First-principles data

Calculations on the elementary step O₂* → 2O* on the Ni(111) surface with optB88-vdW//rev-vdW-DF2 (remark: not checked against measurements) yield an energy of reaction with all species adsorbed separately of -3.27 eV.
Calculations on the band of the Si-N stretch of NH2 bonded to Si (mixed with the motion of the slab's own bonds; one mode per cell) at the reacting site before the step N-MoF5* + N2H4 → N-MoF4(NHNH2)* + HF (earlier: MoF6 binds at N-H and loses F as HF; one surface proton had also moved) on β-Si3N4(0001) with 6.0 NH2 and 6.0 NH per nm² (1.5 nm² cell) with rev-vdW-DF2 (remark: such values missed their lab check in r2SCAN+rVV10; less sure, as it couples to atoms that were held) yield a harmonic frequency of 845 cm^-1.